DFT results

compound	case	method	remark	result
clean (100) surface of TiN	bis(1-dimethylamino-2-propoxo)copper adsorbed, 1.78 nm² supercell, gas pressure 10 Pa	transition-state theory on r2SCAN+rVV10	not checked against measurements; the adsorbed molecule has a nearly broken bond	log10 of the equilibrium fractional coverage by the intact molecule, ignoring reactions (250 °C) 0.0
clean C54-TiSi₂(001)	H2O adsorbed on a full inhibitor layer of butanethiol (bound by BuSH → C4H9S* + H*; 5.1 per nm²), 1.57 nm² supercell, gas pressure 10 Pa	transition-state theory on rev-vdW-DF2//r2SCAN+rVV10	r2SCAN+rVV10 missed its lab check on layers' densities and losses; the slab has a lower form	log10 of the equilibrium fractional coverage by the intact molecule, ignoring reactions (250 °C) -9.7
MoF₆-reacted amorphous MoO₃ (4.1 OH/nm², molybdenum native-oxide model), i.e. after O-H* + MoF₆ → O-MoF₅* + HF	H2 adsorbed, 1.46 nm² supercell, gas pressure 10 Pa	transition-state theory on ωB97M-V//r2SCAN+rVV10	not checked against measurements; one patch of a glass that a learned potential made; the precursor's own reaction is doubtful	log10 of the equilibrium fractional coverage by the intact molecule, ignoring reactions (250 °C) -7.3
clean W(110) surface	tetrakis(dimethylamido)hafnium adsorbed on a full inhibitor layer of butylsilane (bound by SiH3(nBu) → SiC4H11* + ½ H2; 4.7 per nm²), 1.48 nm² supercell, gas pressure 10 Pa	transition-state theory on r2SCAN+rVV10	not checked against measurements; with estimated vibrations	log10 of the equilibrium fractional coverage by the intact molecule, ignoring reactions (250 °C) -10.1
a-HfO₂ surface covered with fluorine at 6.7 atoms/nm²	Mo(CO)6 adsorbed, 1.19 nm² supercell, gas pressure 10 Pa	transition-state theory on rev-vdW-DF2//r2SCAN+rVV10	not checked against measurements; includes a rearrangement of the surface; one patch of a glass that a learned potential made; the slab has a lower form	log10 of the equilibrium fractional coverage by the intact molecule, ignoring reactions (250 °C) -7.8
NiSi(010) without adsorbates, in the Pnma convention that takes b as the shortest axis	(cyclopentadienyl)tris(dimethylamido)hafnium adsorbed, 1.13 nm² supercell, gas pressure 10 Pa	transition-state theory on optB88-vdW//r2SCAN+rVV10	not checked against measurements; the slab has a lower form	log10 of the equilibrium fractional coverage by the intact molecule, ignoring reactions (250 °C) -1.1
SiO₂(101) in the α-cristobalite phase functionalized with Si-H groups at 4.9 nm⁻²	(cyclopentadienyl)tris(dimethylamido)hafnium adsorbed, 1.63 nm² supercell, gas pressure 10 Pa	transition-state theory on ωB97M-V//r2SCAN+rVV10	not checked against measurements	log10 of the equilibrium fractional coverage by the intact molecule, ignoring reactions (250 °C) -8.7
clean Pt(111) surface	tricarbonyl(trimethylenemethane)ruthenium adsorbed on a full inhibitor layer of 3-hexyne (bound by hexyne → C6H9* + ½ H2; 3.0 per nm²), 1.67 nm² supercell, gas pressure 10 Pa	transition-state theory on r2SCAN+rVV10	not checked against measurements; with estimated vibrations	log10 of the equilibrium fractional coverage by the intact molecule, ignoring reactions (250 °C) -8.2
clean Cu(111) surface	SiH3(NSi2H6) adsorbed on a full inhibitor layer of butanethiol (bound by BuSH → C4H9S* + ½ H2; 6.1 per nm²), 1.48 nm² supercell, gas pressure 10 Pa	transition-state theory on rev-vdW-DF2//r2SCAN+rVV10	not checked against measurements; with estimated vibrations	log10 of the equilibrium fractional coverage by the intact molecule, ignoring reactions (250 °C) -9.7
Si0.5Ge0.5(100), with OH on each dimer's Si and H on its Ge, on alternate sides of the row	MoCl5 adsorbed, 1.22 nm² cell, gas at 10 Pa	transition-state theory on r2SCAN+rVV10	not checked against measurements; one random arrangement of the alloy	log10 of the equilibrium fractional coverage by the intact molecule, ignoring reactions (250 °C) 0.0
amorphous InGaZnO4 with 6.9 OH per nm²	tetrakis(tert-butoxo)hafnium adsorbed, 2.33 nm² cell, gas at 10 Pa	transition-state theory on rev-vdW-DF2//r2SCAN+rVV10	not checked against measurements; includes a rearrangement of the surface; one patch of a glass that a learned potential made; the adsorbed molecule has a nearly broken bond; the slab has a lower form	log10 of the equilibrium fractional coverage by the intact molecule, ignoring reactions (250 °C) 0.0
amorphous Ta2O5 with 4.7 OH per nm²	MoCl5 adsorbed on a full inhibitor layer of trimethoxy(propyl)silane (bound by Si(nPr)(OMe)3 + H* → SiC5H13O2* + CH4O; 1.6 per nm²), 1.27 nm² cell, gas at 10 Pa	transition-state theory on optB88-vdW//r2SCAN+rVV10	not checked against measurements; one patch of a glass that a learned potential made; the slab has a lower form; with estimated vibrations	log10 of the equilibrium fractional coverage by the intact molecule, ignoring reactions (400 °C) -4.1
a-Si₃N₄ slab terminated by NH₂ (4.3 nm⁻²) and NH (4.3 nm⁻²)	triisobutylaluminium adsorbed, 2.33 nm² supercell, gas pressure 10 Pa	transition-state theory on ωB97M-V//r2SCAN+rVV10	not checked against measurements; one patch of a glass that a learned potential made; the slab has a lower form	log10 of the equilibrium fractional coverage by the intact molecule, ignoring reactions (250 °C) 0.0
native oxide of Co metal (wurtzite CoO(0001) model, 5.7 bridging OH groups per nm²)	tetrakis(dimethylamido)hafnium adsorbed on a full inhibitor layer of (dimethylamino)trimethylsilane (bound by SiMe3(NMe2) + H* → SiC3H9* + C2H7N; 2.8 per nm²), 1.40 nm² supercell, gas pressure 10 Pa	transition-state theory on HSE06-D3(BJ)//r2SCAN+rVV10	not checked against measurements; with estimated vibrations	log10 of the equilibrium fractional coverage by the intact molecule, ignoring reactions (250 °C) -9.9
Mo(110) surface covered by half a monolayer of oxygen on triply coordinated sites in a (2×1) pattern	HfCl4 adsorbed on a full inhibitor layer of aniline (bound by aniline → C6H6N* + ½ H2; 3.9 per nm²), 1.82 nm² supercell, gas pressure 10 Pa	transition-state theory on r2SCAN+rVV10	not checked against measurements; with estimated vibrations	log10 of the equilibrium fractional coverage by the intact molecule, ignoring reactions (250 °C) -8.5
a-Al₂O₃/O-Ru(EtCp)* with 7.2 OH nm⁻², formed via O-H* + Ru(EtCp)(dmpd) → O-Ru(EtCp)* + Hdmpd	H2 adsorbed, 1.11 nm² supercell, gas pressure 10 Pa	transition-state theory on r2SCAN+rVV10	not checked against measurements; a bond of the adsorbed molecule is much longer than in the gas; one patch of a glass that a learned potential made; the slab has a lower form	log10 of the equilibrium fractional coverage by the intact molecule, ignoring reactions (250 °C) -9.3
clean Ru(0001) surface	HfCl4 adsorbed on a full inhibitor layer of butyltrihydroxysilane (bound by Si(nBu)(OH)3 → SiC4H11O3* + ½ H2; 5.1 per nm²), 1.57 nm² supercell, gas pressure 10 Pa	transition-state theory on r2SCAN+rVV10	not checked against measurements; with estimated vibrations	log10 of the equilibrium fractional coverage by the intact molecule, ignoring reactions (250 °C) -9.9
hydroxylated rutile SnO2(110), with 4.7 terminal OH and 4.7 bridging OH per nm²	MoO2Cl2 adsorbed on a full inhibitor layer of (dimethylamino)trimethylsilane (bound by SiMe3(NMe2) + H* → SiC3H9* + C2H7N; 2.3 per nm²), 1.29 nm² cell, gas at 10 Pa	transition-state theory on rev-vdW-DF2//r2SCAN+rVV10	not checked against measurements; sensitive to the slab's thickness; with estimated vibrations	log10 of the equilibrium fractional coverage by the intact molecule, ignoring reactions (400 °C) -11.8
model Ru native oxide: disordered RuO₂ overlayer on Ru(0001), 3.8 OH per nm²	tetrakis(dimethylamido)hafnium adsorbed on a full inhibitor layer of butanethiol (bound by BuSH + OH* → C4H9S* + H2O; 3.8 per nm²), less one molecule per cell,, 1.57 nm² supercell, gas pressure 10 Pa	transition-state theory on optB88-vdW//r2SCAN+rVV10	not checked against measurements; its electronic state is in doubt; one patch of a glass that a learned potential made; the reference layer relaxed to a lower form; with estimated vibrations	log10 of the equilibrium fractional coverage by the intact molecule, ignoring reactions (250 °C) -2.3
uncovered cubic TaN(100) in a distorted form	3-hexyne adsorbed, 1.54 nm² supercell, gas pressure 10 Pa	transition-state theory on rev-vdW-DF2//r2SCAN+rVV10	not checked against measurements; a structure isn't fully relaxed; its electronic state is in doubt; the ideal slab's distortion is peculiar to this cell	log10 of the equilibrium fractional coverage by the intact molecule, ignoring reactions (250 °C) 0.0
clean Ir(111) surface	MoCl5 adsorbed on a full inhibitor layer of aniline (bound by aniline → aniline*; 1.3 per nm²), less one molecule per cell,, 1.59 nm² supercell, gas pressure 10 Pa	transition-state theory on r2SCAN+rVV10	not checked against measurements; with estimated vibrations	log10 of the equilibrium fractional coverage by the intact molecule, ignoring reactions (400 °C) 0.0
amorphous WO3 with 4.1 OH per nm² (a model of tungsten's native oxide)	MoCl5 adsorbed on a full inhibitor layer of acetic acid (bound by AcOH + OH* → C2H3O2* + H2O; 3.4 per nm²), 1.46 nm² cell, gas at 10 Pa	transition-state theory on HSE06-D3(BJ)//r2SCAN+rVV10	not checked against measurements; one patch of a glass that a learned potential made; with estimated vibrations	log10 of the equilibrium fractional coverage by the intact molecule, ignoring reactions (400 °C) -5.2
(0001)-oriented hexagonal La₂O₃ with a hydroxyl-terminated surface carrying 10.0 OH sites per nm²	bis(ethylcyclopentadienyl)ruthenium adsorbed on a full inhibitor layer of aniline (bound by aniline + OH* → C6H6N* + H2O; 3.3 per nm²), less one molecule per cell,, 1.20 nm² supercell, gas pressure 10 Pa	transition-state theory on HSE06-D3(BJ)//r2SCAN+rVV10	not checked against measurements; the slab has a lower form; the surface has many forms, and lower ones may exist; with estimated vibrations	log10 of the equilibrium fractional coverage by the intact molecule, ignoring reactions (250 °C) -5.0
H/Ge(100)-(2×1) at one H per dimer atom	MoCl5 adsorbed, 1.28 nm² supercell, gas pressure 10 Pa	transition-state theory on r2SCAN+rVV10	not checked against measurements; an electron probably moves on adsorption	log10 of the equilibrium fractional coverage by the intact molecule, ignoring reactions (250 °C) -5.0